KYS2 [R-3m], +1.5% biaxial strain in the (0001) plane, other dimensions held by SevenNet-l3i5+D3(BJ) (machine-learned potential) => energy relative to the unstrained cell 4.015 meV/atom, mean in-plane stress, positive in tension 1.647 GPa
BN [F-43m], +1% biaxial strain in the (001) plane, other dimensions held by PBEsol+D3(BJ) => energy relative to the unstrained cell 3.487 meV/atom, mean in-plane stress, positive in tension 9.428 GPa
α-quartz silicon dioxide, +1% biaxial strain parallel to (0001), zero out-of-plane strain by WC => energy relative to the unstrained cell 0.561 meV/atom, mean in-plane stress, positive in tension 0.848 GPa
zinc-blende InP [F-43m], -1.5% biaxial strain in the (001) plane, other dimensions held by PET-MAD-S 1.6 (machine-learned potential) => energy relative to the unstrained cell 5.275 meV/atom, mean in-plane stress, positive in tension -2.254 GPa
zincblende beryllium selenide [F-43m, cubic], (001) plane strained biaxially by -2.25% by GFN1-xTB (tight binding) => energy relative to the unstrained cell 9.490 meV/atom, mean in-plane stress, positive in tension -4.099 GPa
ZnO [F-43m], +2.4% uniaxial strain along [110] by Tersoff (force field) => energy relative to the unstrained cell 1.048 meV/atom, uniaxial stress, positive in tension 0.522 GPa
zincblende zinc(II) sulfide [F-43m, cubic], (001) plane strained biaxially by +2.4% by SevenNet-l3i5 (machine-learned potential) => energy relative to the unstrained cell 5.568 meV/atom, mean in-plane stress, positive in tension 1.810 GPa
Al2 As2 In1 P1 [I-4m2, tetragonal], (001) plane strained biaxially by +0.75% by GFN1-xTB (tight binding) => energy relative to the unstrained cell 0.515 meV/atom, mean in-plane stress, positive in tension 0.473 GPa